Hf5Sb [C2/m], 121Sb nuclear gamma resonance (NGR) spectrum by r²SCAN => isomer shift against InSb (Sb) 2.42 mm/s, quadrupole coupling (Sb) 2.23 mm/s, field gradient Vzz (Sb) -5.08 ×10²¹ V/m², field gradient's asymmetry (Sb) 0.05
Cs2NaCmCl6 [Fm-3m] by r2SCAN+rVV10 => sizes of spin moments (with spin-orbit coupling, Cm) 6.48 μB, net spin moment (with spin-orbit coupling) 6.83 μB per formula unit
Sn2Se3 (tin sesquiselenide) [R-3c] by r2SCAN+rVV10 => mean Bader charge (Sn) 1.14 e, mean Bader charge (Se) -0.76 e
O8Rh3Zn3 [R-3m] by HSE06 => sizes of the largest moments within atomic spheres (Rh) 0.19 μB